Calculated properties

NbSb6O12 (space group R-3) was studied in DFT (LDA), where its electronic DOS in a window of about ±0.4 eV centered on the Fermi energy equals 0.303 states/eV per atom.
Within vdW-DF-cx, rhombohedral TaNb6Co6 (space group R-3m, rhombohedral) is found to have an electronic DOS in a window of about ±0.4 eV centered on the Fermi energy of 1.083 states/eV per atom.
Within DFT (r2SCAN), hexagonal HfNbCS (space group P6_3mc, hexagonal) is found to have an electronic DOS in a window of about ±0.4 eV centered on the Fermi energy of 0.336 states/eV per atom and an energy relative to the P-6m2 ordering of 0.342 meV/atom.
La2Cu2O5 (space group Pbam) (+2.4% biaxial strain in the (001) plane, other dimensions held) was studied in DFT (PBEsol), where its electronic DOS in a window of about ±0.4 eV centered on the Fermi energy equals 0.253 states/eV per atom, its ΔE vs. the undeformed cell equals 12.19 meV/atom and its mean in-plane stress σ∥ (positive = tensile) equals 6.213 GPa.
Within DFT (r2SCAN), orthorhombic Mg6Zr3Sc5 (space group Amm2, orthorhombic) (Amm2 chemical order, 62% hetero-pairs) is found to have an electronic DOS in a window of about ±0.4 eV centered on the Fermi energy of 0.820 states/eV per atom.
Within DFT (PBEsol), tetragonal NbRu5CoAl5 (space group I-4m2, tetragonal) (at a pressure of 12 GPa) is found to have an electronic DOS in a window of about ±0.4 eV centered on the Fermi energy of 0.544 states/eV per atom.
cubic LaBi (space group Fm-3m, cubic) was studied in DFT (LDA), where its electronic DOS in a window of about ±0.4 eV centered on the Fermi energy equals 0.225 states/eV per atom.
orthorhombic Y2LuHf3Ir6 (space group Immm, orthorhombic) was studied in r2SCAN+SOC, where its electronic DOS in a window of about ±0.4 eV centered on the Fermi energy equals 0.593 states/eV per atom.